A Pb-on-In substitution (next to 1 As and 3 P) in trigonal In2Ga4PAs5 [P3m1] (1 in 8) was studied in r²SCAN (remark: doubtful: the moment doesn't fit the electron count, so bands are partly filled on this k-mesh), where its net spin moment of the cell equals 0.556 μB and its largest spin moment on one atom equals 0.081 μB. A neutral Ru vacancy (13-fold site) in NbRu3Ge2 [P4/mmm] (24-atom cell) was studied in GGA-PBEsol, where its density of states within about 0.4 eV of the Fermi level equals 0.639 states/eV per atom. a (11-20)-oriented rhombohedral NaHS surface [R3m] (19.9 Å film) was studied in HSE, where its ionization energy equals 6.1 eV. An Au-on-Cu substitution (next to 7 La and 2 Ru) in orthorhombic intermetallic La4RuCu3 [Pmm2] (1 in 12) was studied in r²SCAN, where its lattice constant a equals 4.033 Å, its lattice constant b equals 4.658 Å, its lattice constant c equals 10.61 Å, its mean distance from the doped site to its 9 nearest neighbours equals 3.134 Å and its change in volume per atom equals 0.838 %.